First-principles data

Ba2Au6SiGe [P4mm] (at 2 GPa) was studied in r²SCAN (remark: doubtful: the k-mesh, or the interpolation on it, may be too coarse), where its density of states within about 0.2 eV of the Fermi energy equals 0.453 states/eV per atom.
Hf3Sn2 [P4/mbm] was studied in r2SCAN+SOC, where its E_form equals -0.36 eV atom⁻¹.
Within PBEsol, monoclinic Al3Ga3Sb2PAs3 [No. 8] (uniaxial strain ε = -1.5% along [100]) is found to have a computed direct band gap of 0.954 eV.
monoclinic Re2Nb2S7Te [No. 6] (+1.5% axial strain along [010] at fixed cross-section) was studied in r2SCAN+rVV10, where its conduction-band effective mass equals 2.13 m0.
Fe3Co3Pd2 [P4mm] was studied in PBEsol, where its magnetic moment equals 1.74 μB/atom.
rhombohedral AlIr4Nb2Ti [No. 166] was studied in PET-OMat-S (machine-learned potential), where its E_form equals -0.56 eV atom⁻¹.
NbRuCo4 [F-43m] (-0.75% biaxial strain in the (111) plane) was studied in PBEsol+DMFT, where its largest paramagnetic-state d-shell local moment at long times equals 0.510 μB, its largest instantaneous d-electron local moment equals 1.740 μB and its quasiparticle mass enhancement equals 1.672.
Within MACE-MPA-0 (machine-learned potential), orthorhombic AlNi6Ti5 [No. 71] (same cell size and shape as Ti5Ru6Al) is found to have a bulk modulus of 104 GPa.
tetragonal InRh2Pu2 [No. 127] was studied in PBEsol, where its magnetic moment equals 1.96 μB/atom.
Within HSE06, monoclinic Al2B4SbPAs4 [No. 8] (remark: doubtful) is found to have a conduction-band effective mass of 0.33 m0.
Within LDA, rhombohedral BSe [No. 166] is found to have a computed electronic band gap of 2.09 eV.
tetragonal Ni4Pt4RuFe [No. 99] (+1.5% biaxial (110) strain at constant perpendicular cell length) was studied in HSEsol, where its magnetic moment equals 0.86 μB/atom.
Within r²SCAN, Hf5ZrSn2Ge [Amm2] (+1.2% uniaxial strain along [010]) is found to have a lattice parameter a of 3.790 Å, a b of 13.32 Å, a c-axis lattice parameter of 7.599 Å, a theoretical density of 11.20 g/cm³, a mean nearest-neighbour distance of 2.839 Å and a shortest Zr–neighbor distance in the first coordination shell of 2.692 Å.
Within PET-OMat-S (machine-learned potential), VFeCoRh [Pmmm] is found to have a V/N of 12.3 Å^3/atom.
Within HSE06, hexagonal Al3Ag [No. 194] (same cell size and shape as RuAl3) is found to have a density of states within about 0.2 eV of the Fermi energy of 0.366 states/eV per atom.
orthorhombic GaIn3Te2S2 [No. 22] was studied in MACE-MPA-0 (machine-learned potential) (remark: without LO-TO splitting), where its ω_max(Γ) equals 310 cm-1.